Within r2SCAN, Zr36IrAl17C18 (P-6m2, no. 187) is found to have a density of 5.54 g/cm³, an energy above competing phases of 77 meV/atom, a cohesive energy of 6.43 eV/atom and a states at Fermi level of 0.34 per eV per atom.
Within r2SCAN, Li2ZnGeO4 (Pc, no. 7) is found to have a density of 4.16 g/cm³, an energy above competing phases of -35 meV/atom and a cohesive energy of 4.53 eV/atom.
Y6In3O2 (I4/mmm) was studied in r2SCAN+rVV10, where its density equals 5.65 g/cm³, its energy above competing phases equals 87 meV/atom, its cohesive energy equals 5.12 eV/atom and its states at Fermi level equals 0.40 per eV per atom.
Within r2SCAN+rVV10, HfGe2MoTe3O2F16 (C2) is found to have a density of 4.96 g/cm³, an energy above competing phases of 39 meV/atom and a cohesive energy of 4.47 eV/atom.
Ta2CSb2 (P-3m1, no. 164) was studied in r2SCAN, where its density equals 10.43 g/cm³, its energy above competing phases equals 89 meV/atom, its cohesive energy equals 6.05 eV/atom and its states at Fermi level equals 0.41 per eV per atom.
As measured, ScP (Fm-3m) has a density of 3.28 g/cm³ (X-ray) and a cohesive energy of 1062 kJ/mol (heats of formation). rock-salt ScP (Fm-3m) was studied in r2SCAN+rVV10, where its density equals 3.38 g/cm³, its cohesive energy equals 5.59 eV/atom and its states at Fermi level equals 0.105 per eV per atom.
Within r2SCAN+rVV10, Li2Sr4BiAsTe2 (Pmmn, no. 59) is found to have a density of 4.91 g/cm³, an energy above competing phases of 22 meV/atom and a cohesive energy of 3.63 eV/atom.
CsNb6O5(BO3)2 (P-3m1, no. 164) was studied in r2SCAN, where its density equals 5.02 g/cm³, its energy above competing phases equals 123 meV/atom, its cohesive energy equals 6.52 eV/atom and its states at Fermi level equals 0.38 per eV per atom.
Within r2SCAN+U+rVV10, Ca4Ag7Co15Mn6O42 (P3, no. 143) is found to have a density of 5.92 g/cm³ and an energy above competing phases of 107 meV/atom.
Ra2P2S6 (P-1, no. 2) was studied in r2SCAN+rVV10, where its density equals 4.51 g/cm³, its energy above competing phases equals -63 meV/atom and its cohesive energy equals 4.26 eV/atom.
CaFe2Ni3 (P6/mmm, no. 191) was studied in PBEsol, where its density equals 6.63 g/cm³, its energy above competing phases equals 106 meV/atom and its states at Fermi level equals 0.61 per eV per atom.
Ba7Nb28O43 (P2/m, no. 10) was studied in r2SCAN, where its density equals 6.93 g/cm³, its energy above competing phases equals 31 meV/atom, its cohesive energy equals 6.72 eV/atom and its states at Fermi level equals 0.23 per eV per atom.